DFT results

* trigonal SnWS2TeSe (space group P3m1, no. 156), neutral selenium vacancy, 24-atom cell: r²SCAN density of states within about 0.4 eV of the Fermi level 0.248 states/eV per atom
* cubic FePtNi6 (space group Fm-3m, no. 225): LDA density of states within about 0.4 eV of the Fermi level 1.195 states/eV per atom, spin polarisation near the Fermi level -54.33 %, largest spin moment on one atom 2.977 μB
* A15 Mo3Ga: PBEsol density of states within about 0.4 eV of the Fermi level 0.443 states/eV per atom
* FePtNi (space group P3m1): LDA (VWN) density of states within about 0.4 eV of the Fermi level 1.022 states/eV per atom, spin polarisation near the Fermi level -42.98 %, largest spin moment on one atom 2.725 μB